DFT results

Crystal, Space group, Method, Wavelength (dip in reflectance) [nm], Reflectance (dip in reflectance) [%]
GaPdCaSr, No. 38, r²SCAN, 600, 54
Al4Co5Cr, No. 123, r²SCAN, 600, 48
CuIrCaGe2, No. 119, r²SCAN, 530, 30
body-centered cubic Ra, -, r²SCAN, 710, 55
Au4Ca3Ge4, No. 71, r²SCAN, 490, 37
Al4CoY, No. 51, r²SCAN, 520, 50
Ni3ScB2, No. 74, r²SCAN, 430, 41
CoMn3Ti4, No. 123, r²SCAN, 610, 52
Y6GeSe2S3, No. 12, r²SCAN, 630, 18
SrYNi2P2, P63/mmc, r²SCAN, 410, 22
Al3Ag2IrZrHf2, No. 38, r²SCAN, 540, 44
Ga2Ag2MgCa, No. 164, r²SCAN, 520, 48
Au2Sc3, No. 127, r²SCAN, 440, 35
InAuCuSc, No. 216, r²SCAN, 390, 41
Al4ZnAg3Ca2, No. 115, r²SCAN, 410, 44
Ag4YLa3, No. 123, r²SCAN, 570, 44